Crystal	System	Method	Remark	Result
a shorted capacitor of wurtzite Al0.67Sc0.33N (0001) between Ti-ended TiN(111) electrodes	8 cation planes thick, ordered alloy with zigzag chains of the rarer cation, rock-salt TiN strained to fit the film, abrupt single-domain model, with 1/3 N removed for each outermost cation at its top interface	PBEsol on r2SCAN+rVV10 geometries	not checked against measurements; the electrode is strained by up to 5.6%; a band edge may be pinned at the Fermi level; such voltages were far off in lab checks, mostly with the wrong sign	built-in voltage Vbi (top minus bottom electron barrier, D = 0) -0.64 V
hydroxylated monoclinic ZrO₂(-111) with 4.5 bridging OH nm⁻²	reaction Zr(NMe2)4 → Zr(NMe2)3* + NMe2* (Zr(NMe2)4 = tetrakis(dimethylamido)zirconium) at a full inhibitor layer of (dimethylamino)trimethylsilane (bound by SiMe3(NMe2) + H* → SiC3H9* + C2H7N; 3.0 per nm²), less one molecule per cell,, lateral cell area: 1.33 nm²	HSE06-D3(BJ)//r2SCAN+rVV10	not checked against measurements; from a constrained structure, not a true saddle; other bonds change too	transition-state energy relative to the separated reactants -0.52 eV; ETS − EIS, with the adsorbed state as initial state (IS) 0.82 eV; ETS(inhibited) − ETS(uninhibited), each at its best site 1.43 eV